{"compound": "hydroxylated α-cristobalite SiO2(101) (single silanols, 4.9 OH/nm²)", "system": "band of the bend of OH bonded to Si (mixed with the motion of the slab's own bonds; Si-O stretch of OH bonded to Si; 2 modes per cell) at the reacting site before the step O-HfCl3* + H2O2 → O-HfCl2(OOH)* + HCl (earlier: HfCl4 binds at O-H and loses Cl as HCl), 1.6 nm² per periodic cell", "method": "r2SCAN+rVV10", "remark": "such values missed their lab check in r2SCAN+rVV10; less sure, as it couples to atoms that were held", "ν̃_harm of the band's lowest-wavenumber component [cm⁻¹]": 858, "highest harmonic frequency in the band [cm⁻¹]": 875, "ν̃_harm (E ⊥ surface) [cm⁻¹]": 874, "harmonic vibrational frequency (E ∥ surface) [cm⁻¹]": 861}